Computed values

| formula | space group | case | theory | surface energy [J/m2] |
|---|---|---|---|---|
| TiV2 | P63/mmc | (10-10) surface, 8.7 Å film | DFT (PBEsol) | 2.2 |
| orthorhombic tungsten titanium vanadium oxide (W2TiVO8) | Imm2 | (0 1 0) face, 10.1 Å film | CHGNet 0.3.0 (machine-learned potential) | 0.5 |